Computed values

According to r²SCAN+rVV10, scheelite-type NaTcO4 has a V/N of 13.2 Å³/atom.
At the r2SCAN meta-GGA level, Sc2BeBC2 in No. 44 shows a V/N of 9.5 Å³/atom.
According to HSE06 hybrid DFT, BaMg2F6 in No. 225 has a V/N of 14.0 Å³/atom.
According to r2SCAN meta-GGA, Sc2Au2Sn in P4/mbm has a V/N of 20.4 Å³/atom.
According to r²SCAN+rVV10, BaBiI in P4/nmm has a V/N of 38.8 Å³/atom.
According to HSE06+D3, Cs2MnGeCl6 in No. 38 has a V/N of 27.9 Å³/atom.
At the HSE06 hybrid DFT level, SnAs2O6 in No. 162 shows a V/N of 12.4 Å³/atom.
According to r²SCAN+rVV10, KSnI3 in R3c has a V/N of 44.0 Å³/atom.
At the r2SCAN meta-GGA level, CsPd5AuI2 in P4/mmm shows a V/N of 23.6 Å³/atom.
At the r²SCAN+rVV10 level, KPb2SbTe4 in No. 194 shows a V/N of 35.0 Å³/atom.
According to r2SCAN meta-GGA, YBeB in No. 187 has a V/N of 14.2 Å³/atom.
According to r²SCAN+rVV10, NaLiBeI4 in No. 82 has a V/N of 37.1 Å³/atom.